Calculated properties

Within r2SCAN+U, MnI2O6 (P21) is found to have an average sound velocity v_m of 2.11 km s⁻¹, a max. P-wave velocity V_P over all directions of 4.37 km s⁻¹, a lowest elastic wave velocity along any direction of 1.27 km s⁻¹, a longitudinal acoustic impedance of the polycrystalline aggregate of 16.4 MRayl and a Cahill's glass limit of the phonon thermal conductivity at 300 K of 0.63 W/(m K).
Within r2SCAN, La4O4S3 (Amm2) is found to have an average sound velocity v_m of 2.93 km s⁻¹, a max. P-wave velocity V_P over all directions of 5.78 km s⁻¹, a lowest elastic wave velocity along any direction of 1.80 km s⁻¹, a longitudinal acoustic impedance of the polycrystalline aggregate of 27.0 MRayl and a Cahill's glass limit of the phonon thermal conductivity at 300 K of 0.72 W/(m K).
ZnMg2SeS2 (Cmc21) was studied in r2SCAN+rVV10, where its average sound velocity v_m equals 2.97 km s⁻¹, its max. P-wave velocity V_P over all directions equals 5.72 km s⁻¹, its lowest elastic wave velocity along any direction equals 2.45 km s⁻¹, its longitudinal acoustic impedance of the polycrystalline aggregate equals 17.1 MRayl and its Cahill's glass limit of the phonon thermal conductivity at 300 K equals 0.68 W/(m K).
Cu2SrBaO4 (P4/mmm) was studied in r2SCAN+U, where its average sound velocity v_m equals 3.68 km s⁻¹, its max. P-wave velocity V_P over all directions equals 6.73 km s⁻¹, its lowest elastic wave velocity along any direction equals 2.96 km s⁻¹, its longitudinal acoustic impedance of the polycrystalline aggregate equals 35.7 MRayl and its Cahill's glass limit of the phonon thermal conductivity at 300 K equals 1.03 W/(m K).